Computed values

α-cristobalite SiO$_2$(101) surface with 4.9 single silanol groups per nm², band of the antisymmetric C-H stretch of CH3 bonded to N (the higher in wavenumber of 2 such; 6 modes per cell) at the reacting site after the step La-O-H* + Hf(NMe2)4 → La-O-Hf(NMe2)3* + HNMe2 (earlier: LaCp3 binds at O-H and loses Cp as CpH, then H2O replaces the grafted group's Cp with OH, releasing CpH (twice)), slab model with a cell area of 1.6 nm² | rev-vdW-DF2 (remark: such values missed their lab check in r2SCAN+rVV10; other bonds also changed, which the equation doesn't show; the product may have lower forms) | intensity-weighted mean harmonic frequency 2962 cm^-1
amorphous Al2O3 with 7.2 OH per nm², surface O atom (bonded to H and Al, and to Zr of the adsorbate; 0.5 Å below the adsorbate-free surface's top heavy atom) beside reacted ZrCp(NMe2)3 (turned into C11H24N3Zr (with H from the slab, on O)), coverage 0.45 per nm² | r2SCAN+rVV10 (remark: one small patch, and a learned potential made the glass; the surface is metastable, as it has a lower form; other products may be lower) | d(O–H) 0.96 Å | d(O–Al) 1.91 Å | d(O–Zr_ads) 2.19 Å
beta-Ga2O3 (C2/m), V on Ga's site, octahedral Ga site, charge +2, no free-carrier scattering, averaged over directions | HSE06 (partly with r2SCAN force constants) + T-matrix and Boltzmann transport (remark: the same calculation in r2SCAN missed its lab check on dopants that give free carriers; the defect's scattering is probably a little low; the change in the bonds probably reaches beyond the atoms calculated) | lattice contribution to the thermal conductivity at 300 K with 1 × 10¹⁷ defects per cm³ 16.2 W/m-K | phonon heat conductivity for 1 × 10¹⁸ defects per cubic centimetre at 300 K 16.2 W/m-K | lattice thermal conductivity κ$_l$ (300 K, 1e19 defects/cm³) 15.7 W/m-K | 300 K lattice thermal conductivity at a defect density of 1E20 cm-3 12.9 W/m-K | κ$_{lat}$(300 K) at a defect concentration of 1×10²¹ cm⁻³ 7.08 W/m-K
shorted metal-ferroelectric-metal structure of Pca2_1 ZrO$_2$(111) with Ru(0001) as top and bottom electrodes, 6 cation planes thick, hcp Ru strained to fit the film, abrupt single-domain model, polarization counted from cubic fluorite, with 1/2 O removed and 1/2 F added for each outermost cation at its top interface, at the top electrode | RPBE on r2SCAN+rVV10 geometries (remark: the same calculation in r2SCAN+rVV10 missed its lab check; includes any change in the interface's bonding) | electron barrier change ΔΦ$_n$ upon polarization switching (away from the electrode minus toward it) -0.31 eV
antipolar orthorhombic (Pbca) ZrO2 with C on 1.56% of the anion sites and compensating vacancies on 1.56% of the O sites, stress-free, Zr32CO62 cell | LDA (remark: not checked against measurements) | E − E_Pca2_1 -9.3 meV per formula unit
AlN, zirconium-nitrogen pair (Zr$_\text{Al}$–N$_\text{i}$), charge -2, Cs symmetry, local vibrational mode: the 3rd highest of 3, mostly of atoms other than the defect's N | HSE06 at r2SCAN's lattice | harmonic frequency calculated in the 72-atom host supercell with one k-point 1017 cm^-1
the reaction Si3H8* + Cl* → SiH3SiH2SiH2* + HCl* on Ru/Si-terminated CsCl-type RuSi(110) precovered with 7.2 Cl per nm², 0.97 nm² cell | RPBE//rev-vdW-DF2 (remark: an adsorbed state may be short-lived; the surface itself rearranges; the layer rearranges into a higher form than its reference, and a lower one may exist; the barrier may be too high, as the path starts above the reactants' lowest state; the barrier may be too low, as DFT didn't follow the whole path) | reverse activation barrier from the separately adsorbed products 1.08 eV
Ru(EtCp)2 adsorbed on Al/Ru-terminated RuAl(110) | rev-vdW-DF2 | ZPE change on adsorption -0.09 eV | net QTAIM charge on the adsorbate -0.05 e | adsorbate-induced work function change, one adsorbate per 1.77 nm² -0.81 eV | maximum harmonic vibrational wavenumber of the adsorbate 3149 cm^-1
I adatom on Ni-terminated δ-Ni$_2$Si(100) (b < a < c setting) with 15.3 Si nm⁻² preadsorbed, periodic surface cell of 1.05 square nanometres | rev-vdW-DF2 | net QTAIM charge on the adsorbate -0.43 e | work function shift upon adsorption 0.22 eV | maximum harmonic vibrational wavenumber of the adsorbate 120 cm^-1
amorphous InGaZnO$_4$ with 6.9 OH/nm², band of the C-C stretch of CH3 bonded to C (mixed with the rock of CH3 bonded to C; the 2nd highest in wavenumber of 4 such; one mode per cell) at the reacting site before the step O-SiH2(NHtBu)* + H2O → O-SiH2(OH)* + tBuNH2 (earlier: SiH2(NHtBu)2 binds at O-H and loses NHtBu as tBuNH2), slab model with a cell area of 1.2 nm² | r2SCAN+rVV10 (remark: one small patch, and a learned potential made the glass) | mean bond length ⟨r⟩ of the stretching bonds 1.532 Å | Cartesian interatomic force constant along the bond 16.3 eV/Å² | contrib. of named motion to band 47 %
amorphous In-Ga mixed oxide with a molar In-to-Ga ratio of 3:1, In atom (bonded to 6 O; 3.90 Å from the defect) at an O vacancy (charge 0; the missing O was bonded to 4 In; nearest metals In at 1.7 Å, In at 2.2 Å, In at 2.4 Å, In at 2.8 Å and In at 3.3 Å) | r2SCAN (remark: such values missed their lab check, which had only other elements; a learned potential made the glass; it may ionize in a larger cell) | quadrupole coupling constant C_Q of ¹¹⁵In -186 MHz | asymmetry parameter of the nuclear quadrupole interaction 0.53
adsorbed Al(C$_2$H$_5$)Br on the Al-terminated ZrAl$_3$(110) slab in the D0₂₃ structure | optB88-vdW//rev-vdW-DF2 (remark: the same calculation in rev-vdW-DF2 missed its lab check) | E$_f$ (vs. Al(s), HBr(g), CH$_4$(g), H$_2$(g)) -1.14 eV